Crystal, System, Theory, Remark, Result
NH2NH adsorbed on Cl-precovered Mo(110) with 5.3 Cl atoms per nm², periodic surface cell of 1.12 square nanometres, rev-vdW-DF2, "this method missed its lab check on clean surfaces; the layer rearranges into a higher form than its reference, and a lower one may exist", "ΔE_form (ref. NH3(g) and H2(g)) 0.11 eV; change in adsorbate binding energy from the clean surface (positive = weakened, negative = strengthened) 0.49 eV"
"SiO2 (amorphous, surface OH: 4.1 nm⁻²)", "band of the antisymmetric C-H stretch of CH2 bonded to C and Si (mixed with the antisymmetric C-H stretch of CH2 bonded to two C; one mode per cell) at the reacting site after the step O-H* + Si(nPr)Cl3 → O-Si(nPr)Cl2* + HCl, slab model with a cell area of 1.5 nm²", DFT (PBEsol), "not checked against measurements; one small patch, and a learned potential made the glass; the product may have lower forms", IR intensity per cell from the dynamic dipole normal to the surface 1.9 km/mol